ZnInGaO4 (R3m), Ce on Zn's site, ordered model, charge +2, no free-carrier scattering, 1e20 defects/cm³; HSE06 (partly with r2SCAN force constants) + T-matrix and Boltzmann transport (remark: the same calculation in r2SCAN missed its lab check on dopants that give free carriers; the real, disordered material conducts heat much less well); mean phonon-defect scattering rate from the mass change alone (0.5 THz): 0.0068 ns⁻¹; mean phonon-defect scattering rate from the mass change alone (1 THz): 0.13 ns⁻¹; mean phonon-defect scattering rate from the mass change alone (1.5 THz): 1.0 ns⁻¹; mean phonon-defect scattering rate from the mass change alone (2 THz): 6.1 ns⁻¹; mean phonon-defect scattering rate from the mass change alone (3 THz): 35 ns⁻¹; mean phonon-defect scattering rate from the mass change alone (4 THz): 45 ns⁻¹
α-quartz SiO2, substitutional carbon impurity at the silicon site next to a substitutional zirconium impurity at the silicon site, charge -1, spin 1/2, about C1 symmetry, nucleus: Si with 4 O at 1.60 to 1.62 Å, 2.54 Å from the atom with the most spin; HSE06 (remark: a lower, rearranged state exists; the isotropic part lacks core polarization); isotropic ²⁹Si hyperfine coupling a: -22.5 MHz; axial ²⁹Si hyperfine coupling b (A∥ = a + 2b): -2.10 MHz
the reaction N2O* → NO* + N* on Ir(111) precovered with 1.9 (Cp) per nm², 1.61 nm² cell; RPBE//rev-vdW-DF2 (remark: the layer has a lower arrangement that the search missed; the barrier may be too high, as the path starts above the reactants' lowest state; counts from the reactant's rearranged layer; the top may be too high, as its layer is in a higher form than the reactant's); reverse activation barrier from the separately adsorbed products: 1.34 eV; energy of the transition state relative to the gas-phase reactant: 0.53 eV
GaMe3 adsorbed on bare diamond(100), with symmetric dimers (2×1), molecularly adsorbed at 0.99 per nm²; r2SCAN+rVV10 (remark: this method missed its lab check; partly dissociated, with a bond stretched by over 18%; at best metastable, as a reacted form is lower in r2SCAN+rVV10); adsorption energy (negative if bound): -3.16 eV
uncoated TiN(100) substrate, ordered monolayer of the thiol C7H8S (R-SH → RS* + ½ H2, R = benzyl); optB88-vdW on rev-vdW-DF2 geometries (remark: this kind of calculation missed its lab check); packing density with the lowest energy per molecule (out of 3.2, 3.74 and 4.48): 3.74 molecules/nm²
amorphous In-Ga-Zn oxide (In:Ga:Zn = 1:3:2), O atom (bonded to 2 Ga and 2 Zn; 2.84 Å from the defect) at an O vacancy holding two H (charge 0; as two H on metals; the missing O was bonded to 2 Ga and 2 Zn; nearest metals Zn at 1.9 Å, Ga at 2.0 Å, Ga at 2.1 Å, Zn at 2.4 Å and Zn at 3.4 Å); r2SCAN (remark: such values missed their lab check; a learned potential made the glass; the sign means little, as η is near 1); quadrupole coupling C_Q of ¹⁷O: -2.29 MHz; field-gradient asymmetry η: 0.96
Ge-for-Si substitution in the near-interface region of SiO2 on polar-oriented 4H-SiC, 1.1 Å into the amorphous SiO2 from interface 2, the C face, (000-1), of 4H-SiC against SiO2, at a site bonded to 1 C + 3 O, Fermi level at the VBM of 4H-SiC, against Ge and Si; r2SCAN (remark: one site in one model; not checked against measurements); formation energy (charge 0): 3.46 eV
a-InZnO (In:Zn = 1:2), In atom (with a share of the trapped electrons; neighbours O at 2.08, 2.14 and 2.24 Å; nearest metal Zn at 2.46 Å; 3.08 Å from the defect) at an O vacancy holding one H (charge -1; as H on metal; the missing O was bonded to 3 Zn; nearest metals Zn at 1.7 Å, Zn at 1.7 Å, Zn at 2.8 Å, Zn at 3.1 Å and In at 3.1 Å); r2SCAN ΔSCF (remark: not checked against measurements; a learned potential made the glass; it may ionize in a larger cell; metals trap two of the electrons, and in HSE06 such forms are almost never as stable as charge +1; includes a lasting rearrangement of the glass; without the cell's charged background, about 0.2 eV higher per unit of positive charge); core-level In 3d binding-energy shift (relative to its element's mean in the defect-free film): -0.65 eV
the reaction Al(N(CH3)2)2(CH3)* → Al(N(CH3)2)(CH3)* + N(CH3)2* on Al-terminated D023-ZrAl3(110); RPBE//rev-vdW-DF2; activation barrier from the adsorbed reactant: 0.55 eV; energy of the transition state relative to the gas-phase reactant: -0.76 eV
β-Ga2O3, substitutional sulfur impurity at the oxygen site next to lithium in an interstitial position, defect charge +1, O site with CN = 3, host d(O–Ga) = 1.84–1.94 Å; r2SCAN (remark: such values missed their lab check); initial-state O 1s binding-energy shift from the perfect crystal (one atom 3.5 Å from the defect's centre): 0.18 eV; initial-state O 1s binding-energy shift from the perfect crystal (one atom 4.0 Å from the defect's centre): 0.17 eV; initial-state O 1s binding-energy shift from the perfect crystal (one atom 4.9 Å from the defect's centre): 0.54 eV
the reaction Ru(acac)2* → Ru(acac)* + acac* on Al/Ru-terminated RuAl(110), acac: acetylacetonate; RPBE//rev-vdW-DF2 (remark: a much lower path may exist; DFT didn't follow the whole path); activation barrier from the adsorbed reactant: 1.68 eV
bare monoclinic HfO2(001), C atom (in C3H10NSi; bonded to 3 H and Si; one of 3 alike) of reacted SiMe3(NHSiMe3) (split into C3H10NSi (on Hf) and C3H9Si (on O)), coverage 0.95 per nm²; r2SCAN+rVV10 (remark: the surface is metastable, as it has a lower form; other products may be lower); bond length C-H: 1.09 Å; bond length C-Si: 1.88 Å; height above the adsorbate-free surface's top heavy atom: 2.2 Å